DFT results

* Ta2Nb2Ru (I4/mmm, no. 139), (110) facet, d_slab = 9.0 Å: PBEsol mean density of states in a window of roughly ±0.2 eV centred on E_F 0.991 states/eV per atom
* La3In2Ge (P-3m1, no. 164), (10-10) facet, d_slab = 18.6 Å: vdW-DF3-opt1 mean density of states in a window of roughly ±0.2 eV centred on E_F 0.864 states/eV per atom
* Hf2RuZn (P4/mmm, no. 123): PBEsol mean density of states in a window of roughly ±0.2 eV centred on E_F 0.408 states/eV per atom, G_VRH 70.99 GPa, modulus of elasticity (Hill average) 185.5 GPa, elastic stiffness constant C11 265.3 GPa, elastic stiffness constant C12 113.5 GPa, elastic stiffness constant C13 123.4 GPa
* NbTi2Mo2S10 (Cm), sheet, 2 layers: r2SCAN+D3(BJ) mean density of states in a window of roughly ±0.2 eV centred on E_F 0.498 states/eV per atom
* LiMgPdSn (F-43m, no. 216), (110) facet, d_slab = 9.1 Å: PBEsol mean density of states in a window of roughly ±0.2 eV centred on E_F 0.333 states/eV per atom
* Ag3Sn (P63/mmc, no. 194): WC mean density of states in a window of roughly ±0.2 eV centred on E_F 0.260 states/eV per atom
* Ti2Ga3 (P4/m, no. 83), (100) facet, d_slab = 9.3 Å: HSE06 mean density of states in a window of roughly ±0.2 eV centred on E_F 0.434 states/eV per atom
* RhIn4 (P4/mmm, no. 123): PBEsol mean density of states in a window of roughly ±0.2 eV centred on E_F 0.530 states/eV per atom
* Mg4Pd2GaAl (P-6m2), (11-20) surface, 8.8 Å film: r2SCAN (remark: doubtful) mean density of states in a window of roughly ±0.2 eV centred on E_F 0.519 states/eV per atom
* MgTiIrPt (I-4m2), (100) surface, 4.1 Å film: rMS-RPBEl mean density of states in a window of roughly ±0.2 eV centred on E_F 0.626 states/eV per atom
* Ti5Ru3, (110) film, around 9 Å in thickness: SOGGA mean density of states in a window of roughly ±0.2 eV centred on E_F 0.743 states/eV per atom
* TaW6 (R-3), (10-10) surface, 10.3 Å film: PBEsol mean density of states in a window of roughly ±0.2 eV centred on E_F 0.702 states/eV per atom
* Mn3Co2 (C2/c, no. 15), (001) facet, d_slab = 5.8 Å: optPBE-vdW (remark: doubtful) mean density of states in a window of roughly ±0.2 eV centred on E_F 1.384 states/eV per atom, spin polarisation of the electronic states near the Fermi level -11.37 %, largest local spin magnetic moment μ_spin 3.186 Bohr magnetons
* ThPtIn (P-62m, no. 189), (10-10) facet, d_slab = 13.0 Å: r2SCAN mean density of states in a window of roughly ±0.2 eV centred on E_F 0.643 states/eV per atom
* Ti4NbGe3 (I4/mcm, no. 140), (101) facet, d_slab = 4.5 Å: PBEsol mean density of states in a window of roughly ±0.2 eV centred on E_F 1.185 states/eV per atom
* TiTaW2 (Imm2, no. 44), (010) facet, d_slab = 6.8 Å: PBEsol mean density of states in a window of roughly ±0.2 eV centred on E_F 1.133 states/eV per atom
* MgRuGa (I4mm, no. 107), (110) facet, d_slab = 11.2 Å: HSEsol+SOC mean density of states in a window of roughly ±0.2 eV centred on E_F 0.391 states/eV per atom
* Ti5Ru4Pd (P4/mmm, no. 123): PBEsol mean density of states in a window of roughly ±0.2 eV centred on E_F 0.688 states/eV per atom, G_VRH 87.95 GPa, modulus of elasticity (Hill average) 232.6 GPa, elastic stiffness constant C11 373.6 GPa, elastic stiffness constant C12 132.0 GPa, elastic stiffness constant C13 164.0 GPa
* Ti5Sb (Cmmm, no. 65): TM mean density of states in a window of roughly ±0.2 eV centred on E_F 1.145 states/eV per atom
* TaIr5 (Cmmm, no. 65), (100) facet, d_slab = 3.9 Å: r2SCAN mean density of states in a window of roughly ±0.2 eV centred on E_F 1.387 states/eV per atom
* tetragonal Heusler FeRh2Sn, (100) facet, d_slab = 4.1 Å: PBEsol+SOC mean density of states in a window of roughly ±0.2 eV centred on E_F 1.122 states/eV per atom, largest local spin magnetic moment μ_spin 3.136 Bohr magnetons, largest orbital moment magnitude on any atom 0.087 Bohr magnetons
* Tb2Fe2CSi2 (C2/m, no. 12): PBEsol mean density of states in a window of roughly ±0.2 eV centred on E_F 1.981 states/eV per atom, spin polarisation of the electronic states near the Fermi level -76.25 %, largest local spin magnetic moment μ_spin 5.910 Bohr magnetons
* Bi2Te3-type indium sesquitelluride: r2SCAN mean density of states in a window of roughly ±0.2 eV centred on E_F 0.231 states/eV per atom
* Hf3Pd2In3 (P-62m, no. 189): TASK mean density of states in a window of roughly ±0.2 eV centred on E_F 0.544 states/eV per atom
* Lu2Ni2In, (100) film, about 7 Å thick, with Y for the outermost Lu: BEEF-vdW mean density of states in a window of roughly ±0.2 eV centred on E_F 0.777 states/eV per atom
* IrO2 (iridium(IV) oxide) (P42/mnm, no. 136), (101) facet, d_slab = 7.7 Å: EV93 mean density of states in a window of roughly ±0.2 eV centred on E_F 0.565 states/eV per atom
* SrMgAg2Ga2, (10-10) film, about 12 Å thick, with Hg for the outermost Ag: vdW-DF3-opt1 (remark: doubtful) mean density of states in a window of roughly ±0.2 eV centred on E_F 0.400 states/eV per atom
* Ti5Ge (Cmmm, no. 65): PBEsol mean density of states in a window of roughly ±0.2 eV centred on E_F 1.147 states/eV per atom
* ScNiAl (P-62m, no. 189), (10-10) facet, d_slab = 11.8 Å: r2SCAN (remark: doubtful) mean density of states in a window of roughly ±0.2 eV centred on E_F 0.788 states/eV per atom
* LiMgPtSb (F-43m, no. 216), (110) facet, d_slab = 4.6 Å: rMS-RPBEl mean density of states in a window of roughly ±0.2 eV centred on E_F 0.325 states/eV per atom
* YRh2Sn (P63/mmc, no. 194), (10-10) facet, d_slab = 3.8 Å: AM05 mean density of states in a window of roughly ±0.2 eV centred on E_F 0.799 states/eV per atom
* Pt2ZnGa2, (100) film, film thickness ~14 Å, plane indexed on the ordered lattice: HISS mean density of states in a window of roughly ±0.2 eV centred on E_F 0.283 states/eV per atom